{"compound": "Cu3TaS2Te2", "space_group": "Cmm2", "method": "r²SCAN", "static dielectric constant": 7.5}
{"compound": "CdTlPSe", "space_group": "R3m", "method": "PET-MAD-S 1.6 (machine-learned potential)", "average volume per atom [Å³/atom]": 28.3}
{"compound": "Cs4HgP2", "space_group": "#166", "method": "PBEsol", "bulk modulus K [GPa]": 14}
{"compound": "MgZrCo4", "space_group": "F-43m", "method": "r²SCAN", "crystal density [g cm⁻³]": 7.204, "average nearest-neighbor distance [angstrom]": 2.562, "a [angstrom]": 6.867, "average distance from the Co site to its 6 nearest neighbors [angstrom]": 2.428}